First-principles data

ωB97M-V//PBE0-D3(BJ) gives the gas-phase reaction AlMe2(CH2SiMe3) → AlMe2 + CH2SiMe3 (remark: not checked against measurements) a bond dissociation enthalpy (BDE) at 298 K of 364.1 kJ mol⁻¹, a Gibbs free energy of reaction at 298 K and 1 bar of 308 kJ mol⁻¹, a Gibbs free energy of reaction at 500 K and 1 bar of 268 kJ mol⁻¹ and a Gibbs free energy of reaction at 700 K and 1 bar of 229 kJ mol⁻¹. PBE0-D3(BJ) gives the gas-phase reaction CH4 → CH3 + H a bond dissociation enthalpy (BDE) at 298 K of 426.1 kJ mol⁻¹ and an entropy of reaction at 298 K and 1 bar of 123 J/(mol K). PBE0-D3(BJ) predicts that the gas-phase reaction GeMe3(OtBu) → GeMe2(OtBu) + Me has a bond dissociation enthalpy (BDE) at 298 K of 321.9 kJ mol⁻¹ and an entropy of reaction at 298 K and 1 bar of 168 J/(mol K). r2SCAN-D4//PBE0-D3(BJ) predicts that the gas-phase reaction Ga(NHMe)3 → Ga(NHMe)2 + NHMe (remark: not checked against measurements) has a bond dissociation enthalpy (BDE) at 298 K of 308.9 kJ mol⁻¹. ωB97M(2)//PBE0-D3(BJ) predicts that the gas-phase reaction ZnH(OH) → Zn(OH) + H has a bond dissociation enthalpy (BDE) at 298 K of 341.7 kJ mol⁻¹. CCSD(T)//PBE0-D3(BJ) gives the gas-phase reaction InCl3(NMe3) → InCl3 + NMe3 a bond dissociation enthalpy (BDE) at 298 K of 156.0 kJ mol⁻¹. ωB97M-V//PBE0-D3(BJ) gives the gas-phase reaction Al(CF3)3 → Al(CF3)2 + CF3 (remark: not checked against measurements) a bond dissociation enthalpy (BDE) at 298 K of 320.9 kJ mol⁻¹, a Gibbs free energy of reaction at 298 K and 1 bar of 266 kJ mol⁻¹, a Gibbs free energy of reaction at 500 K and 1 bar of 227 kJ mol⁻¹ and a Gibbs free energy of reaction at 700 K and 1 bar of 188 kJ mol⁻¹. ωB97M(2)//PBE0-D3(BJ) predicts that the gas-phase reaction SiH3(CH2SiMe3) → SiH3 + CH2SiMe3 has a bond dissociation enthalpy (BDE) at 298 K of 375.0 kJ mol⁻¹. CCSD(T)//PBE0-D3(BJ) gives the gas-phase reaction SbH2(SiH3) → SbH2 + SiH3 a bond dissociation enthalpy (BDE) at 298 K of 240.7 kJ mol⁻¹. ωB97M-V//PBE0-D3(BJ) predicts that the gas-phase reaction GaH3(AsH3) → GaH3 + AsH3 (remark: this method missed its lab check) has a bond dissociation enthalpy (BDE) at 298 K of 34.3 kJ mol⁻¹, a Gibbs free energy of reaction at 298 K and 1 bar of -1 kJ mol⁻¹, a Gibbs free energy of reaction at 500 K and 1 bar of -25 kJ mol⁻¹ and a Gibbs free energy of reaction at 700 K and 1 bar of -48 kJ mol⁻¹. CCSD(T)//PBE0-D3(BJ) gives the gas-phase reaction GeMe3(acac) → GeMe2(acac) + Me (acac: acetylacetonato) a bond dissociation enthalpy (BDE) at 298 K of 236.9 kJ mol⁻¹. r2SCAN-D4//PBE0-D3(BJ) gives the gas-phase reaction SnF4(OH2) → SnF4 + H2O (remark: not checked against measurements) a bond dissociation enthalpy (BDE) at 298 K of 75.6 kJ mol⁻¹.